Relaxed structures from a DFT study of the aqueous cleavage of the Ge-Si bond of GeH2(SiH3)-SiH3 (a cluster model of SiGe) by F⁻; 1 further explicit water

They can include metastable forms and fragments. Learned potentials proposed many of the starting structures.

The reactants' complex (1 F, 1 Ge, 10 H, 1 O and 2 Si atoms, charge -1, singlet), relaxed in B3LYP-D4 in a continuum of water:
15
pbc="F F F"
Si 0.093 1.067 1.687
Ge -1.306 -0.037 0.093
Si -0.997 0.845 -2.106
F 2.763 -1.165 -0.927
O 1.816 -2.269 1.096
H 1.493 1.138 1.197
H -0.4 2.454 1.897
H 0.078 0.361 2.995
H -1.019 -1.554 0.084
H -2.784 0.142 0.51
H 0.415 0.674 -2.536
H -1.322 2.296 -2.122
H -1.877 0.156 -3.086
H 2.187 -1.809 0.257
H 0.858 -2.297 0.961

The products' complex (1 F, 1 Ge, 10 H, 1 O and 2 Si atoms, charge -1, singlet), relaxed in B3LYP-D4 in a continuum of water:
15
pbc="F F F"
Si -0.349 1.508 1.269
Ge -0.337 -0.875 1.38
Si 0.925 -0.174 -2.388
F 1.43 -0.523 2.456
O -2.029 -1.249 0.469
H 0.904 2.014 0.646
H -1.49 2.053 0.48
H -0.439 2.089 2.637
H 0.547 -1.676 0.398
H -0.83 -1.615 2.638
H 1.144 0.488 -3.699
H 0.818 -1.639 -2.589
H 2.064 0.127 -1.488
H -0.332 0.337 -1.788
H -2.024 -0.864 -0.42

An intermediate (1 F, 1 Ge, 10 H, 1 O and 2 Si atoms, charge -1, singlet), relaxed in B3LYP-D4 in a continuum of water:
15
pbc="F F F"
Si 1.335 0.096 -1.195
Ge 0.837 1.839 0.362
Si -2 -1.68 0.021
F 1.371 3.292 -0.697
O 0.059 0.073 1.907
H 0.156 -0.182 -2.051
H 2.45 0.564 -2.063
H 1.757 -1.146 -0.503
H -0.615 2.28 0.581
H 1.785 2.09 1.543
H -1.384 -2.756 -0.872
H -3.192 -2.507 0.506
H -2.739 -0.926 -1.084
H -0.598 -0.506 1.39
H 0.777 -0.532 2.154
